compound, method, valence offset (film less substrate) [eV], conduction offset (film less substrate) [eV]
P-4m2 InGaP2(001) [zincblende (100)] on P4/nmm BiOI(001), r²SCAN+rVV10 with HSE06 band edges, 1.96, 1.73